DFT results

Calculations on TaNiB3 in Cmcm with r2SCAN meta-GGA yield a quadrupole coupling size (Ni) of 19.2 MHz and a highest NQR line (Ni) of 9.82 MHz.

Calculations on Zr4InGeC2 in P-6m2 with r2SCAN meta-GGA yield a quadrupole coupling size (Ge) of 107 MHz, a highest NQR line (Ge) of 17.8 MHz, a field gradient Vzz (C) of 0.13 ×10²¹ V/m² and a field gradient's asymmetry (C) of 0.00.